First-principles data

Task: estimate the DD-RSH-CAM result for a vanadium substitutional on Al in In₃AlAs₄ (P-43m) (chemically ordered alloy).
Answer: distance from the V atom to its nearest neighbour, As (charge 0) 2.51 Å, displacement of the V atom from the lattice site (charge 0) 0.01 Å, distance from the V atom to its nearest neighbour, As (charge -1) 2.55 Å and displacement of the V atom from the lattice site (charge -1) 0.16 Å